First-principles data

Crystal, Space group, experiment, Method, Result
BaSrZrTiO6, I-4, -, MACE-MPA-0+D3(BJ) (machine-learned potential), "Voigt–Reuss–Hill shear modulus 80.77 GPa; VRH Young's modulus 207.4 GPa; highest Gamma-point phonon wavenumber of the calculated cell 783.0 cm^-1; Poisson's ratio (Voigt–Reuss–Hill average) 0.284; v_L (polycrystal) 6.890 km s⁻¹; speed of sound (shear waves, polycrystal) 3.784 km s⁻¹"
AlGaSb2, P-4m2, -, PBE+D3, "Voigt–Reuss–Hill shear modulus 31.06 GPa; VRH Young's modulus 77.83 GPa; ΔH_mix relative to GaSb (F-43m) and AlSb (F-43m) 3.701 meV atom⁻¹; Poisson's ratio (Voigt–Reuss–Hill average) 0.253; v_L (polycrystal) 4.452 km s⁻¹; speed of sound (shear waves, polycrystal) 2.560 km s⁻¹"
Ba3Al3Si2Ge, R32, -, MACE-MPA-0 (machine-learned potential), Voigt–Reuss–Hill shear modulus 31.17 GPa; VRH Young's modulus 75.07 GPa; highest Gamma-point phonon wavenumber of the calculated cell 366.2 cm^-1; ΔH_mix relative to BaAlGe (P-6m2) and BaAlSi (P-6m2) -2.309 meV atom⁻¹; Poisson's ratio (Voigt–Reuss–Hill average) 0.204; v_L (polycrystal) 4.501 km s⁻¹
CoNiGeSi, P21, -, PET-OMat-S (machine-learned potential), Voigt–Reuss–Hill shear modulus 65.08 GPa; VRH Young's modulus 173.1 GPa
Sn5GeN8, Pm, -, SevenNet-l3i5 (machine-learned potential), Voigt–Reuss–Hill shear modulus 34.80 GPa; VRH Young's modulus 90.44 GPa; highest Gamma-point phonon wavenumber of the calculated cell 751.1 cm^-1
In2Ga4P3As3, Cm, -, PET-OMat-S (machine-learned potential), Voigt–Reuss–Hill shear modulus 36.53 GPa; VRH Young's modulus 91.43 GPa; highest Gamma-point phonon wavenumber of the calculated cell 331.9 cm^-1; ΔH_mix relative to In2PAs (P3m1) and Ga2PAs (P3m1) 4.973 meV atom⁻¹; Poisson's ratio (Voigt–Reuss–Hill average) 0.251; estimated Vickers hardness (empirical correlation) 5.517 GPa
MoV3O8, Cm, -, SevenNet-0 (machine-learned potential), "Voigt–Reuss–Hill shear modulus 31.28 GPa; VRH Young's modulus 86.15 GPa; Poisson's ratio (Voigt–Reuss–Hill average) 0.377; v_L (polycrystal) 6.215 km s⁻¹; speed of sound (shear waves, polycrystal) 2.759 km s⁻¹; Θ_D (elastic) 397.4 K"
Cd3Zn2S3Se2, R3m, -, Stillinger-Weber (force field), Voigt–Reuss–Hill shear modulus 38.58 GPa; VRH Young's modulus 96.99 GPa; single-crystal elastic constant C11 120.8 GPa; single-crystal elastic constant C12 39.81 GPa; single-crystal elastic constant C13 37.70 GPa; single-crystal elastic constant C33 127.3 GPa
In2Ga3AlSb2As4, Cm, -, MACE-MPA-0+D3(BJ) (machine-learned potential), Voigt–Reuss–Hill shear modulus 26.33 GPa; VRH Young's modulus 68.79 GPa; highest Gamma-point phonon wavenumber of the calculated cell 325.2 cm^-1; ΔH_mix relative to In2Ga3AlAs6 (Cm) and In2Ga3AlSb6 (Cm) 8.395 meV atom⁻¹; Poisson's ratio (Voigt–Reuss–Hill average) 0.306; estimated Vickers hardness (empirical correlation) 3.976 GPa
Sn2GeSi, P3m1, -, SevenNet-l3i5 (machine-learned potential), Voigt–Reuss–Hill shear modulus 17.57 GPa; VRH Young's modulus 47.57 GPa; single-crystal elastic constant C11 68.46 GPa; single-crystal elastic constant C12 38.27 GPa; single-crystal elastic constant C13 46.01 GPa; single-crystal elastic constant C33 104.5 GPa
CsRbSnCl6, F-43m, -, r2SCAN, Voigt–Reuss–Hill shear modulus 7.05 GPa; VRH Young's modulus 17.86 GPa; highest Gamma-point phonon wavenumber of the calculated cell 302.3 cm^-1; ΔH_mix relative to Cs2SnCl6 (Fm-3m) and Rb2SnCl6 (Fm-3m) 2.391 meV atom⁻¹; Poisson's ratio (Voigt–Reuss–Hill average) 0.266; v_L (polycrystal) 2.588 km s⁻¹
MnCoBi2Sb2, Pm, -, SevenNet-l3i5 (machine-learned potential), Voigt–Reuss–Hill shear modulus 21.55 GPa; VRH Young's modulus 57.94 GPa; highest Gamma-point phonon wavenumber of the calculated cell 206.9 cm^-1
CaSc2CO2, I4/mmm, -, PBE, Voigt–Reuss–Hill shear modulus 47.54 GPa; VRH Young's modulus 125.4 GPa; single-crystal elastic constant C11 162.9 GPa; single-crystal elastic constant C12 117.3 GPa; single-crystal elastic constant C13 74.42 GPa
Pd, Fm-3m, "shear modulus 50 GPa, Young's modulus 115 GPa (fcc, 293 K, static), C11 224 GPa (single crystal, 298 K), C12 176.1 GPa (fcc, 0 K), C44 71.2 GPa (single crystal), Poisson's ratio 0.39 (296 K, annealed)", EAM (force field), Voigt–Reuss–Hill shear modulus 49.39 GPa; VRH Young's modulus 136.6 GPa; single-crystal elastic constant C11 232.8 GPa; single-crystal elastic constant C12 175.7 GPa; single-crystal elastic constant C44 71.31 GPa; Poisson's ratio (Voigt–Reuss–Hill average) 0.383
W4MoN5, Amm2, -, PET-OMAD-S (machine-learned potential), Voigt–Reuss–Hill shear modulus 116.5 GPa; VRH Young's modulus 315.0 GPa; Poisson's ratio (Voigt–Reuss–Hill average) 0.351
Mg2CdHg2S5, I-4m2, -, SevenNet-l3i5+D3(BJ) (machine-learned potential), Voigt–Reuss–Hill shear modulus 13.76 GPa; VRH Young's modulus 38.14 GPa; single-crystal elastic constant C11 79.53 GPa; single-crystal elastic constant C12 39.01 GPa; single-crystal elastic constant C13 50.14 GPa; single-crystal elastic constant C33 63.36 GPa